Calculated properties

tetragonal WO3(001)/cubic MgSc2S4(100) stack
functional: r²SCAN+rVV10
W_sep: 1.29 J/m²
shortest film–substrate distance: 2.02 Å
interfacial dipole energy: -1.28 eV

cubic BaZrO3(100)/hexagonal MoTe2(0001) stack
functional: r²SCAN+rVV10
W_sep: 0.507 J/m²
shortest film–substrate distance: 3.21 Å
interfacial dipole energy: -0.0387 eV

tetragonal SrGa4(112)/rhombohedral CaCN2(01-12) stack
functional: r²SCAN+rVV10
remark: this method failed a lab check: work of separation
W_sep: 0.533 J/m²

tetragonal HfO2(001)/cubic GaAs(100) stack
functional: r²SCAN+rVV10
W_sep: 0.512 J/m²
shortest film–substrate distance: 1.98 Å
interfacial dipole energy: -0.424 eV

hexagonal AlN(10-10)/orthorhombic Al4CO4(110) stack
functional: r²SCAN+rVV10
W_sep: 1.70 J/m²
shortest film–substrate distance: 1.85 Å
interfacial dipole energy: -0.573 eV

cubic TiPtGe(110)/tetragonal CuInSe2(110) stack
functional: r²SCAN+rVV10
W_sep: 2.14 J/m²
shortest film–substrate distance: 2.38 Å
interfacial dipole energy: -0.139 eV

tetragonal AgLaOS(001)/tetragonal BaSrTi2O6(110) [perovskite (100)] stack
functional: r²SCAN+rVV10
W_sep: 1.26 J/m²
shortest film–substrate distance: 2.20 Å
interfacial dipole energy: 1.98 eV

trigonal CaMg2N2(0001)/cubic InAs(110) stack
functional: r²SCAN+rVV10
W_sep: 0.662 J/m²
shortest film–substrate distance: 2.22 Å
interfacial dipole energy: -1.48 eV